Simulation summary

* ordered Sn₀.₁₂₅Si₀.₈₇₅C (P3m1): SevenNet-l3i5 (machine-learned potential) lowest zone-centre optic mode frequency (negative when imaginary) 70.42 cm-1
* cubic CuS₄Ti₂: DFT (LDA) (remark: doubtful) DOS near EF (about ±0.4 eV) 0.447 states/eV per atom
* As₂LaRh₂ (P4/nmm), (001) plane strained biaxially by +0.75%: PET-OMAD-S (machine-learned potential) mean atomic volume 18.4 Å³/atom
* PbSnTe₂ (Pmma), (001) plane strained biaxially by +1%: DFT (r2SCAN) a-axis lattice constant 7.970 Å, lattice parameter b 4.527 Å, unit-cell edge length c 7.658 Å, mass density 6.986 g/cm^3, mean nearest-neighbour distance 3.239 Å, distance from tin to the closest atom in its first coordination shell 3.213 Å
* ordered HfTa₀.₅Nb₀.₅N₂ (P-6m2), P-6m2 site ordering, fraction of unlike pairs = 20%: TPSS DOS near EF (about ±0.4 eV) 0.311 states/eV per atom
* strontium pyroniobate (Cmc2₁), (100) plane strained biaxially by -1.5%: DFT (r2SCAN) energy difference ΔE with respect to the unstrained lattice 3.660 meV per atom, average in-plane stress (tensile positive) -2.589 GPa
* CaRh2 (Fd-3m), at 5 GPa: DFT (PBEsol) mean atomic volume 16.6 Å³/atom
* HfN₃Ti₂ (P2/m): SevenNet-l3i5 (machine-learned potential) ΔEf -1.76 eV/atom
* cesium hexafluorosilicate (Fm-3m): PBEsol+D3 effective mass of electrons 0.45 mₑ
* AsNPbTi (P3m1): DFT (LDA) ΔEf -0.61 eV/atom
* CoO₅Rb₄Y (Cmcm): PBE+U highest spin moment of any atom 2.970 μ_B
* Pd3Ni3Sn2 (Pmm2): DFT (PBEsol) mass density 10.71 g/cm^3, mean nearest-neighbour distance 2.627 Å, a-axis lattice constant 4.415 Å, lattice parameter b 5.564 Å, unit-cell edge length c 4.626 Å, ⟨dNN⟩ (Ni site, 12-fold coordination) 2.707 Å
* Cu₃InO₂ (R-3m): DFT (PBEsol) (remark: without LO-TO splitting) highest-frequency Γ mode without LO–TO splitting 610 cm-1
* InAlO3 (R-3c): DFT (r2SCAN) effective mass of electrons 0.31 mₑ
* eta-AuSn₄ (Ccce), (010) plane strained biaxially by +0.8%: DFT (PBE) d_max from Sn to its first coordination shell 3.089 Å, εzz (z normal to the (010) plane) -1.155 %
* vacancy-ordered double perovskite rubidium hexachlorotellurate (Fm-3m): DFT (PBE) harmonic average of the effective mass of holes over crystal directions 2.379 mₑ
* SnSiO4 (I41md), +0.5% uniaxial strain along [001]: DFT (PBE) average transverse strain -0.194 %
* AsIn₃P₂ (C222): DFT (PBE) (remark: doubtful: the gap is so narrow that the bands may be crossed or inverted) computed minimum vertical band gap 0.087 eV
* Pt₃SSe₇Ti (Pm), 2 GPa: r²SCAN+D3(BJ) d_max from Se to its first coordination shell 2.711 Å, ΔV/V -5.492 %
* Ag₃Ni₃Sn₂ (P-6m2): DFT (PBEsol) computed band gap 0.00 eV
* Eu₂Ga₁₀Os₂Pt (P4/mbm): PBE+U highest spin moment of any atom 6.680 μ_B
* SnSi4Ge5 (R3m): DFT (PBE) DOS near EF (about ±0.2 eV) 0.054 states/eV per atom
* Ti2S3Se, sheet: DFT (PBEsol) EA 5.90 eV
* Zr2Ti2CoPt (C2/m), -1% biaxial strain in the (100) plane: EAM (force field) mean atomic volume 17.5 Å³/atom